Computed values

formula; space group; system; method; remark; result; experiment
rhombohedral Sb2Se3; -; two-dimensional structure, 1-layer; optB88-vdW; -; electron affinity χ 5.03 eV; Sb2Se3 (Pnma): electron affinity 4.15 eV
PbTi3; P63/mmc; (0001) surface, 9.4 Å film; LDA; -; surface energy 1.64 J/m²; -
In6TeSSe4; Cm, monoclinic; -; SevenNet-l3i5+D3(BJ) (machine-learned potential); without LO-TO splitting; highest phonon wavenumber at q = 0 (without LO–TO splitting) 267 cm^-1; -
RhMnS4; P21/c, monoclinic; (010) surface plane, 11.0 Å thick layer; PBEsol; doubtful; surface energy 1.26 J/m²; -